First-principles data

- (110) orthorhombic Be3 Te4 Zn1 surface [Pmn2_1, orthorhombic]: DFT (r2SCAN) surface formation energy 0.36 J/m²
- (10-1) triclinic Br1 F5 Sr1 surface [P-1, triclinic]: DFT (r2SCAN) surface formation energy 0.22 J/m²
- Sn2Ge2SeS3 [Pm], (100) surface: r²SCAN+rVV10 surface formation energy 0.35 J/m²
- SnGe3O8 [Cmmm], (010) surface: DFT (r2SCAN) surface formation energy 1.18 J/m²
- (101) orthorhombic Cs3 Ta1 Te4 surface [Pnma, orthorhombic]: r²SCAN+rVV10 surface formation energy 0.26 J/m²
- (101) monoclinic Al1 In1 Na2 Sn4 surface [Cc, monoclinic]: r²SCAN+rVV10 (remark: may be polar) surface formation energy 0.71 J/m²
- (20-1) monoclinic F1 H2 Nd1 O2 surface [P2_1/m, monoclinic]: r²SCAN+rVV10 surface formation energy 0.68 J/m²
- BaAu [Cmcm], (010) surface: DFT (r2SCAN) surface formation energy 0.38 J/m²
- (201) B20 RhSn surface: DFT (r2SCAN) surface formation energy 1.18 J/m²
- (310) tetragonal Ni2 O9 Zn5 surface [I4_1/acd, tetragonal], no spin: r²SCAN+U (remark: may be polar) surface formation energy 1.26 J/m²
- (321) cubic Au1 Ba2 P1 surface [Fm-3m, cubic]: r²SCAN+rVV10 surface formation energy 0.69 J/m²
- (10-11) trigonal Ag1 Ba3 La1 Mn2 O9 surface [P321, trigonal]: DFT (r2SCAN) surface formation energy 0.99 J/m²
- (110) orthorhombic Dy1 N2 Ta1 surface [Pnma, orthorhombic]: DFT (r2SCAN) surface formation energy 1.86 J/m²
- (101) tetragonal Ge4 La3 N11 Ti2 surface [P4bm, tetragonal]: DFT (r2SCAN) (remark: may be polar) surface formation energy 1.61 J/m²
- (210) cubic As1 Cl6 Rb1 surface [F-43m, cubic]: r²SCAN+rVV10 surface formation energy 0.21 J/m²
- (411) cubic Ba3 Cd1 O12 Ti4 surface [Im-3m, cubic]: DFT (r2SCAN) surface formation energy 0.90 J/m²